r2SCAN run on aluminum titanium niobium oxide Al16Ti7NbO40 [Fmm2] finished: modulus of rigidity (G) = 101 GPa, modulus of elasticity in tension = 259 GPa
r2SCAN+rVV10 run on lithium cadmium chloride Li6CdCl8 [Fm-3m] finished: modulus of rigidity (G) = 21 GPa, modulus of elasticity in tension = 51 GPa
r2SCAN run on palladium platinum aluminum silicide Pd3PtAl3Si [R3] finished: modulus of rigidity (G) = 73 GPa, modulus of elasticity in tension = 193 GPa
r2SCAN+rVV10 run on thiospinel CuTi2S4 [Fd-3m] finished: modulus of rigidity (G) = 41 GPa, modulus of elasticity in tension = 108 GPa
r2SCAN run on titanium tin oxide Ti2Sn3O10 [Cmm2] finished: modulus of rigidity (G) = 105 GPa, modulus of elasticity in tension = 271 GPa
r2SCAN run on ThCr2Si2-type LaCo2P2 finished: modulus of rigidity (G) = 63 GPa, modulus of elasticity in tension = 162 GPa
r2SCAN+rVV10 run on C22F14 [C2/m] finished: modulus of rigidity (G) = 8 GPa, modulus of elasticity in tension = 21 GPa
r2SCAN run on Ni3In7 intermetallic [Im-3m] finished: modulus of rigidity (G) = 48 GPa, modulus of elasticity in tension = 121 GPa
r2SCAN run on copper zirconium telluride Cu4ZrTe4 [P-43m] finished: modulus of rigidity (G) = 27 GPa, modulus of elasticity in tension = 69 GPa
r2SCAN run on palladium osmium selenide Pd15OsSe32 [P-1] finished: modulus of rigidity (G) = 29 GPa, modulus of elasticity in tension = 75 GPa
r2SCAN run on copper germanide Cu7Ge3 [C2/m] finished: modulus of rigidity (G) = 36 GPa, modulus of elasticity in tension = 99 GPa
r2SCAN+rVV10 run on half-Heusler ScPdBi [F-43m] finished: modulus of rigidity (G) = 43 GPa, modulus of elasticity in tension = 112 GPa